Computed values

Calculations on Y$_7$Mg$_2$Co$_2$ (space group Imm2, no. 44) with DFT-r2SCAN yield a relative change in magnetic moment per unit volumetric strain, (dM/M)/(dV/V) of 1.65 and an inverse volume compressibility of 43.7 GPa.
Calculations on YbNi$_4$Au (space group F-43m, no. 216) with DFT-r2SCAN yield a relative change in magnetic moment per unit volumetric strain, (dM/M)/(dV/V) of 0.92 and an inverse volume compressibility of 154 GPa.
With DFT-r2SCAN, we obtain for NiPd$_6$Sb$_2$ (space group R-3m, no. 166) a relative change in magnetic moment per unit volumetric strain, (dM/M)/(dV/V) of 11.3 and an inverse volume compressibility of 151 GPa.
Calculations on Sr$_2$YbReO$_6$ (space group Fm-3m, no. 225) with DFT-r2SCAN yield a relative change in magnetic moment per unit volumetric strain, (dM/M)/(dV/V) of -0.33 and an inverse volume compressibility of 152 GPa.
Calculations on NbNi$_{12}$Ga$_3$ (space group P4/mmm, no. 123) with DFT-r2SCAN yield a relative change in magnetic moment per unit volumetric strain, (dM/M)/(dV/V) of 1.15 and an inverse volume compressibility of 210 GPa.
Calculations on Sr$_4$RhBi (space group C2/c, no. 15) with DFT-r2SCAN yield a relative change in magnetic moment per unit volumetric strain, (dM/M)/(dV/V) of -0.28 and an inverse volume compressibility of 22.1 GPa.
Calculations on MnPd$_9$Pt$_2$ (space group P4/mmm, no. 123) with DFT-r2SCAN yield a relative change in magnetic moment per unit volumetric strain, (dM/M)/(dV/V) of 1.24 and an inverse volume compressibility of 188 GPa.
With DFT-r2SCAN, we obtain for Ba$_6$Zn$_5$ (space group Immm, no. 71) a relative change in magnetic moment per unit volumetric strain, (dM/M)/(dV/V) of 1.66 and an inverse volume compressibility of 19.3 GPa.
Calculations on Ti$_5$Co$_6$Pd (space group Cmmm, no. 65) with DFT-r2SCAN yield a relative change in magnetic moment per unit volumetric strain, (dM/M)/(dV/V) of 1.63 and an inverse volume compressibility of 167 GPa.
Calculations on A15 Ti$_3$Hg (space group Pm-3n, no. 223) with DFT-r2SCAN yield a relative change in magnetic moment per unit volumetric strain, (dM/M)/(dV/V) of 5.50 and an inverse volume compressibility of 122 GPa.
With DFT-r2SCAN, we obtain for RhPd$_4$Pt$_4$ (space group I4/mmm, no. 139) a relative change in magnetic moment per unit volumetric strain, (dM/M)/(dV/V) of 2.85 and an inverse volume compressibility of 219 GPa.
With DFT-r2SCAN, we obtain for ScFe$_6$Ga$_6$ (space group Immm, no. 71) a relative change in magnetic moment per unit volumetric strain, (dM/M)/(dV/V) of 1.15 and an inverse volume compressibility of 126 GPa.